{"compound": "TiVO4", "space_group": "P2_1/c", "method": "r2SCAN+U shifted to the HSE06 gap", "RI at 589 nm (vibration direction 28° from a)": 2.46, "refractive index for 589 nm light polarised parallel to the b-axis": 2.63, "refractive index at 589 nm at 10° to the c axis": 2.72}
{"compound": "LaCu2ScO2Se2", "space_group": "P4mm", "method": "r2SCAN shifted to the HSE06 gap", "ordinary index n_o at 589 nm (E ⊥ c)": 3.27, "c-axis refractive index at 589 nm": 2.97}